DFT results

When the (110) surface of ScZrRuCo [P4mm] (4.5 Å film) is calculated with DFT (PBEsol), the surface energy is 1.94 J/m2.
When the (10-10) surface of NpIrSn [P-62m] (19.0 Å film) is calculated with DFT (PBEsol), the surface energy is 1.52 J/m2.
We ran DFT (PBEsol) on the (10-10) facet of Mn2Co3Ge [P-3m1, No. 164] (slab thickness = 6.9 Å) and found that its surface energy is 2.70 J/m2.
When the (11-20) facet of Ca2Cu2PAs [P-6m2, No. 187] (slab thickness = 4.1 Å) is calculated with PET-MAD-S 1.6 (machine-learned potential), the surface energy is 1.10 J/m2.
We ran DFT (PBEsol) on the (110) facet of LaCu2SnSb [P4/nmm, No. 129] (slab thickness = 6.6 Å) (remark: doubtful: the cells may differ in a second way, such as a distortion that only some of them made, so their differences needn't come from the stated change) and found that its surface energy is 0.98 J/m2.
When the (100) surface of ScRhAu2 [I4/mmm] (7.8 Å film) is calculated with hybrid DFT (HSE06) (remark: doubtful: it includes the strain energy of another functional's geometry), the surface energy is 1.67 J/m2.
When the (11-20) surface of Ti4SbN2S [P-6m2] (6.4 Å film) is calculated with r2SCAN+D3(BJ), the surface energy is 1.98 J/m2.
When the (001) facet of Pd2Al [Pnma, No. 62] (slab thickness = 7.8 Å) is calculated with r2SCAN+rVV10, the surface energy is 2.06 J/m2.
When the (110) surface of RbK4F5 [C2/m] (10.8 Å film) is calculated with r2SCAN+D4, the surface energy is 0.56 J/m2.
We ran DFT (r2SCAN) on the (11-20) facet of Sr2NiGe [R3m, No. 160] (slab thickness = 8.4 Å) and found that its surface energy is 0.71 J/m2.
We ran PET-OMat-S (machine-learned potential) on the (110) facet of VCr8 [I4/mmm, No. 139] (slab thickness = 12.0 Å) and found that its surface energy is 3.22 J/m2.
When the (11-20) facet of La6Ag2Zn [P-3m1, No. 164] (slab thickness = 10.9 Å) is calculated with DFT (r2SCAN), the surface energy is 0.71 J/m2.
When the (100) facet of W2RuNi [I4/mmm, No. 139] (slab thickness = 7.6 Å) is calculated with hybrid DFT (HSE06) (remark: doubtful: it includes the strain energy of another functional's geometry), the surface energy is 3.48 J/m2.
We ran vdW-DF3-opt1 on the (110) facet of Ta2Nb2Ru [I4/mmm, No. 139] (slab thickness = 4.5 Å) (remark: doubtful: it includes the strain energy of another functional's geometry) and found that its surface energy is 2.69 J/m2.
When the (110) surface of MoReS2Te2 [Imm2] (5.0 Å film) is calculated with vdW-DF-cx (remark: doubtful: it includes the strain energy of another functional's geometry), the surface energy is 0.79 J/m2.
When the (110) facet of Sc5Ru4Rh [P4/mmm, No. 123] (slab thickness = 9.0 Å) is calculated with DFT (PBEsol), the surface energy is 2.06 J/m2.